DFT results

Formula	Space group	Case	Theory	Remark	Result
Si(100)-(2×1) slab with one NH2 at the same end of every dimer in a row and one H at the opposite end	-	O atom (in CO2; bonded to C) of reacted CO2 (inserted into a surface Si-Si bond), θ = 0.85 nm⁻²	r²SCAN ΔSCF on r²SCAN+rVV10 geometries	not checked against measurements; other products may be lower; less sure, as electrons probably drifted into a level that the hole pulls down	core-level O 1s binding-energy shift (relative to O bonded to C in gaseous CO2) -6.18 eV; final-state (screening) part of the O 1s shift (relative to O bonded to C in gaseous CO2) -3.46 eV
amorphous InGaZn4O7 capped with amorphous Al2O3	-	O atom (bonded to 3 Al at 1.72 to 1.88 Å and 1 Zn at 2.08 Å; 2.4 Å from the defect's centre; 2.0 Å into the amorphous Al2O3 from the interface) at an O vacancy (charge +2; 0.1 Å into the amorphous Al2O3 from the interface) in a stack	PBEsol ΔSCF on HSE06 geometries	atoms' shifts narrowly missed their lab check; one small model of the interface; includes a wider rearrangement of the stack	core-level O 1s binding-energy shift (relative to the mean line inside the amorphous Al2O3 without the defect) 0.77 eV; initial-state part of the O 1s shift (relative to the mean line inside the amorphous Al2O3 without the defect) 0.83 eV; final-state (screening) part of the O 1s shift (relative to the mean line inside the amorphous Al2O3 without the defect) -0.06 eV
amorphous SiO2 on amorphous InGaZnO4	-	O atom (bonded to 1 O at 1.44 Å and 2 Ga at 1.93 to 2.11 Å; 4.2 Å from the defect's centre; 5.7 Å into the amorphous InGaZnO4 from the other interface) at interstitial O (charge 0; 6.2 Å into the amorphous InGaZnO4 from the interface) in a stack	HSE06 ΔSCF	atoms' shifts narrowly missed their lab check; one small model of the interface; includes a wider rearrangement of the stack; atoms move off their sites	core-level O 1s binding-energy shift (relative to the mean line inside the amorphous InGaZnO4 without the defect) 2.05 eV
amorphous In-Ga-Zn oxide (In:Ga:Zn = 3:2:1)	-	O atom (neighbours Ga at 1.85 Å (which has 4 O), In at 2.15 Å (5 O), In at 2.28 Å (6 O)), defect-free, quenched sample 6	r²SCAN ΔSCF	not checked against measurements; a learned potential made the glass	core-level O 1s binding-energy shift (relative to its element's mean in the defect-free film) 0.01 eV
fluorinated wurtzite ZnO(10-10), with 11.9 F per nm²	-	O atom (bonded to C, and to Zn of the surface; accepting an H bond from O) of intact adsorbed hexafluoroacetylacetone (enol), coverage 0.75 per nm²	HSE06 ΔSCF on r²SCAN+rVV10 geometries	not checked against measurements; the surface is metastable, as it has a lower form; at best metastable, as a reacted form is lower; a bond of the surface opens; less sure, as electrons probably drifted into a level that the hole pulls down	core-level O 1s binding-energy shift (relative to O bonded to C in gaseous Hhfac) 0.61 eV
a-In–Ga–Zn–O with cation ratio In:Ga:Zn = 1:1:2	-	O atom (neighbours Ga at 1.86 Å (which has 4 O), Zn at 1.95 Å (4 O), Zn at 1.97 Å (4 O), Zn at 2.00 Å (4 O)), quenched, defect-free, sample ID 7	HSE06 ΔSCF on r²SCAN geometries	not checked against measurements; a learned potential made the glass	core-level O 1s binding-energy shift (relative to its element's mean in the defect-free film) 0.36 eV
amorphous In2O3 (a-In2O3)	-	O atom (neighbours In at 2.13 Å (which has 5 O), In at 2.13 Å (5 O), In at 2.26 Å (6 O), In at 2.27 Å (6 O)), quenched, defect-free, sample ID 5	r²SCAN ΔSCF	not checked against measurements; a learned potential made the glass	core-level O 1s binding-energy shift (relative to its element's mean in the defect-free film) 0.55 eV
amorphous In-Ga-Zn oxide (In:Ga:Zn = 1:4:1)	-	O atom (neighbours Ga at 1.80 Å (which has 4 O), Ga at 1.85 Å (4 O), In at 2.31 Å (6 O)), defect-free, quenched sample 6	LAK ΔSCF on r²SCAN geometries	not checked against measurements; a learned potential made the glass	core-level O 1s binding-energy shift (relative to its element's mean in the defect-free film) -0.07 eV
HfO2/SiO2 on Si0.75Ge0.25(001) strained to Si	-	O atom (bonded to 2 Si at 1.65 to 1.66 Å with an angle of 160°; 2.7 Å from the defect's centre; 2.4 Å into the amorphous SiO2 from the Si0.75Ge0.25/SiO2 interface at the channel's upper face) at a Si dangling bond (backed by one Ge, one O and one Si) with added OH (charge 0; 0.2 Å into the amorphous SiO2 from the Si0.75Ge0.25/SiO2 interface at the channel's upper face) in a stack	PBEsol ΔSCF on HSE06 geometries	atoms' shifts narrowly missed their lab check; one small model of the interface; the alloy is an ordered stand-in	core-level O 1s binding-energy shift (relative to the mean line inside the amorphous SiO2 on the channel's upper face without the defect) 0.32 eV; initial-state part of the O 1s shift (relative to the mean line inside the amorphous SiO2 on the channel's upper face without the defect) 0.47 eV; final-state (screening) part of the O 1s shift (relative to the mean line inside the amorphous SiO2 on the channel's upper face without the defect) -0.15 eV
(0001)-oriented hexagonal La2O3 with a hydroxylated surface carrying 10.0 OH sites per nm²	-	surface O atom (bonded to H and La, and to Al of the adsorbate; 0.2 Å above the adsorbate-free surface's top heavy atom) beside the adsorbed product of the step O-H* + O-AlMe2* → (O)2AlMe* + CH4 (earlier: AlMe3 monomer binds at O-H and loses Me as CH4), θ = 0.83 nm⁻²	HSE06 ΔSCF on r²SCAN+rVV10 geometries	its lab check passed, but had no case like this; one of several forms of this termination; the surface is metastable, as it has a lower form; the substrate's O line converged slowly; the product may have lower forms; a little less sure, as it converged slowly	core-level O 1s binding-energy shift (relative to the substrate's own line) 3.33 eV
a-InGaZnO4 (cooling rate 3 K/ps)	-	O atom (neighbours Ga at 1.82 Å (which has 4 O), Zn at 1.92 Å (4 O), In at 2.10 Å (4 O); 2.59 Å from the defect) at an O vacancy with one H 2.1 Å away (charge -1; as H on metal; the missing O was bonded to 2 In, 1 Ga and 1 Zn; the metals nearest to the vacant site are In at 1.3 Å, In at 2.1 Å, Ga at 2.3 Å, Zn at 2.7 Å and Ga at 3.4 Å)	LAK ΔSCF on r²SCAN geometries	not checked against measurements; a learned potential made the glass; metals trap two of the electrons, and in HSE06 such forms are almost never as stable as charge +1; without the cell's charged background, about 0.2 eV higher per unit of positive charge	core-level O 1s binding-energy shift (relative to its element's mean in the defect-free film) -0.33 eV
bare Cu(111)	-	O atom (bonded to C and Si; one of 2 alike) of intact adsorbed SiPh(OMe)3, coverage 0.67 per nm²	RPBE ΔSCF on r²SCAN+rVV10 geometries	not checked against measurements; the hole is probably overscreened in this small cell; a charge-transfer final state, so the main line may lie higher	core-level O 1s binding-energy shift (relative to O bonded to C and Si in gaseous SiPh(OMe)3, after adding the adsorbate-free surface's work function) 0.05 eV
monoclinic ZrO2	P21/c	Mg on Zr's site next to a vacancy of O, charge -2, on the O site with 4 Zr at 2.15 to 2.27 Å, atom: O with 2 Zr at 2.00 to 2.09 Å and 1 Mg at 2.02 Å, 2.0 Å from the defect	r²SCAN ΔSCF	such values missed their lab check	core-level O 1s binding-energy shift (relative to the same site in the perfect crystal) -0.76 eV; core-level O 1s binding-energy shift (relative to the mean over O's sites in the perfect crystal) -0.99 eV; initial-state part of the O 1s shift (relative to the same site in the perfect crystal) -0.85 eV; final-state (screening) part of the O 1s shift (relative to the same site in the perfect crystal) 0.09 eV
Hf0.5Zr0.5O2/SiO2 gate stack on Si(001)	-	O atom (bonded to 3 Zr at 2.02 to 2.45 Å and 1 Hf at 2.22 Å; 2.3 Å from the defect's centre; 2.7 Å into the amorphous Hf0.5Zr0.5O2 from the SiO2/Hf0.5Zr0.5O2 interface nearest the channel's lower face) at an O vacancy (charge +2; 0.9 Å into the amorphous Hf0.5Zr0.5O2 from the SiO2/Hf0.5Zr0.5O2 interface nearest the channel's lower face) in a stack	r²SCAN ΔSCF on HSE06 geometries	atoms' shifts narrowly missed their lab check; one small model of the interface; includes a wider rearrangement of the stack; atoms move off their sites; without the defect, a final state kept from drawing electrons into an empty level; a final state kept from drawing electrons into an empty level	core-level O 1s binding-energy shift (relative to the same atom without the defect) 0.30 eV
a-In–Ga–Zn–O with cation ratio In:Ga:Zn = 1:3:6	-	O atom (neighbours Ga at 1.77 Å (which has 4 O), Ga at 1.91 Å (4 O), Zn at 2.07 Å (4 O); 2.45 Å from the defect) at interstitial H (charge -1; as H on metal; nearest metals Zn at 1.7 Å, Ga at 1.7 Å, Zn at 2.5 Å, Zn at 2.9 Å and Zn at 3.1 Å)	LAK ΔSCF on r²SCAN geometries	not checked against measurements; a learned potential made the glass; usually not the lowest form at this charge; without the cell's charged background, about 0.2 eV higher per unit of positive charge	core-level O 1s binding-energy shift (relative to its element's mean in the defect-free film) -0.40 eV
amorphous InGaZn4O7 capped with amorphous HfO2	-	O atom (bonded to 1 Ga at 1.96 Å and 3 Zn at 1.98 to 2.15 Å; 2.4 Å from the defect's centre; 4.3 Å into the amorphous InGaZn4O7 from the interface) at an O vacancy (charge 0; 2.0 Å into the amorphous InGaZn4O7 from the interface) in a stack	r²SCAN ΔSCF on HSE06 geometries	atoms' shifts narrowly missed their lab check; one small model of the interface; includes a wider rearrangement of the stack; atoms move off their sites	core-level O 1s binding-energy shift (relative to the mean line inside the amorphous InGaZn4O7 without the defect) 0.54 eV